Si2GeSn (space group P3m1) (-2% biaxial strain parallel to (10-10)) was studied in WC, where its density of electronic states g(E) within roughly 0.2 eV on either side of the Fermi level equals 0.147 states/eV per atom.
Within HSE, Ti2TaAl5 (space group I4/mmm) is found to have a density of electronic states g(E) within roughly 0.2 eV on either side of the Fermi level of 0.361 states/eV per atom.
Within PBEsol+SOC, Ti4NiAg (space group P4/mmm) (on the lattice of Ti4NiCu) is found to have a density of electronic states g(E) within roughly 0.2 eV on either side of the Fermi level of 0.596 states/eV per atom.
HfCo3 (space group Pm-3m) (in the HfIr3 lattice) was studied in r²SCAN, where its density of electronic states g(E) within roughly 0.2 eV on either side of the Fermi level equals 0.762 states/eV per atom, its average Fermi velocity equals 2.240 10⁵ m/s, its near-EF spin polarization equals -28.60 % and its maximum local spin moment equals 1.306 μ_B.
Pb2Fe2OS2F2 (space group I4/mmm) (on the lattice of Ba2Fe2OS2F2) was studied in GGA-PBEsol, where its density of electronic states g(E) within roughly 0.2 eV on either side of the Fermi level equals 0.410 states/eV per atom, its near-EF spin polarization equals -56.17 % and its maximum local spin moment equals 3.260 μ_B.
NiCuTe (space group F-43m) (10 GPa) was studied in GGA-PBEsol, where its density of electronic states g(E) within roughly 0.2 eV on either side of the Fermi level equals 0.448 states/eV per atom and its average Fermi velocity equals 6.790 10⁵ m/s.
Within r2SCAN+D3(BJ), HfZrSe2Te2 (space group P-3m1) (+0.5% biaxial strain parallel to (0001)) is found to have a density of electronic states g(E) within roughly 0.2 eV on either side of the Fermi level of 0.196 states/eV per atom, a strain energy Es of 0.555 meV atom⁻¹ and a direction-averaged in-plane stress σip (positive for tension) of 0.546 GPa.
NbRh5 (space group Cmmm) (-1.2% biaxial strain in the (001) plane) was studied in HSE, where its density of electronic states g(E) within roughly 0.2 eV on either side of the Fermi level equals 0.486 states/eV per atom, its strain energy Es equals 6.164 meV atom⁻¹ and its direction-averaged in-plane stress σip (positive for tension) equals -6.014 GPa.
Cu5Au (space group C2/m) (in the Cu5In lattice) was studied in r²SCAN, where its density of electronic states g(E) within roughly 0.2 eV on either side of the Fermi level equals 0.287 states/eV per atom.
Within r2SCAN+rVV10+SOC, Ti3MoIr2 (space group Cmmm) is found to have a density of electronic states g(E) within roughly 0.2 eV on either side of the Fermi level of 0.369 states/eV per atom.
SrNi2As2 (space group I4/mmm) (+1.5% biaxial strain parallel to (100)) was studied in OFR2, where its density of electronic states g(E) within roughly 0.2 eV on either side of the Fermi level equals 0.637 states/eV per atom, its strain energy Es equals 2.878 meV atom⁻¹ and its direction-averaged in-plane stress σip (positive for tension) equals 2.072 GPa.
Within HSE12, Cu3Ga (space group I4/mmm) is found to have a density of electronic states g(E) within roughly 0.2 eV on either side of the Fermi level of 0.217 states/eV per atom and an average Fermi velocity of 14.91 10⁵ m/s.